The Si-In pair (Siᵢ–In_Si) in Si (charge 0, spin 1/2, about Cs symmetry, nucleus: Si with 5 Si at 2.33 to 2.56 Å, 2.56 Å from the atom with the most spin, mean of 2 alike) was studied in DD-PBE0 on HSE06 geometries (remark: probably depends on the cell's size; the isotropic part lacks core polarization), where its Si-29 contact hyperfine constant equals -29.5 MHz and its ²⁹Si dipolar hyperfine coupling T (A∥ = a_iso + 2T) equals -1.19 MHz.
Within r2SCAN on HSE06 geometries, the H-Mg pair (Hᵢ–Mg_Si) in 4H-SiC in P6₃mc, #186 (4H polytype, charge 0, spin 1/2, on the quasi-cubic site of Si, about C1 symmetry, nucleus: Si with 4 C at 1.85 to 1.89 Å, 1.85 Å from the atom with the most spin, the lower in isotropic coupling's size of 2 such) (remark: the isotropic part lacks core polarization) is found to have a Si-29 contact hyperfine constant of 22.9 MHz and a ²⁹Si dipolar hyperfine coupling T (A∥ = a_iso + 2T) of -0.32 MHz.